Calculated properties

Cu2ZnTcO6 [P1] was studied in r2SCAN, where its formation energy equals -1.17 eV/atom.
ScFe6Ge4As2 [P6/mmm] was studied in PBE, where its volume equals 14.1 Å³/atom.
Within r2SCAN, K4IrO5 [I4] is found to have a volume of 17.4 Å³/atom.
K3BP2 [Immm] was studied in r2SCAN, where its net magnetic moment equals 0.00 μB/atom.
Within PBE, Ac2O2Se [P-3m1] is found to have a volume of 23.3 Å³/atom.
Within r2SCAN, GdRh2Si2 [I4/mmm] is found to have a volume of 16.4 Å³/atom.
Within r²SCAN+U, double perovskite Ba2NiMoO6 is found to have a formation energy of -2.49 eV/atom.
LiSrTl [P-62m] was studied in r2SCAN, where its density equals 5.36 g/cm³, its energy above competing phases equals 49 meV/atom and its cohesive energy equals 2.14 eV/atom.
Within r2SCAN, LiGdO2 [P21/c] is found to have a density of 6.43 g/cm³ and a cohesive energy of 5.83 eV/atom.
MnNiAl2 [I4/mmm] was studied in r2SCAN, where its formation energy equals -0.42 eV/atom.
Within PBE, Fe2NiGa [P4/nmm] is found to have a density of 8.36 g/cm³, an energy above competing phases of -2 meV/atom, a cohesive energy of 4.50 eV/atom and a states at Fermi level of 0.49 per eV per atom.
Within r²SCAN+rVV10, RbCu2TaSe4 [Ama2] is found to have a density of 5.66 g/cm³, an energy above competing phases of -14 meV/atom and a cohesive energy of 4.39 eV/atom.
Within r²SCAN+rVV10, CaNiN [P42/mmc] is found to have a density of 4.32 g/cm³ and a cohesive energy of 4.76 eV/atom.
Na2CrSiO4 [P4/nmm] was studied in r²SCAN+U, where its density equals 2.90 g/cm³ and its energy above competing phases equals 152 meV/atom.
Within HSE06, CsCr2F6 [Imma] is found to have a net magnetic moment of 0.78 μB/atom.
Within HSE06, KTl2InF6 [P21/c] is found to have a calculated band gap of 5.45 eV.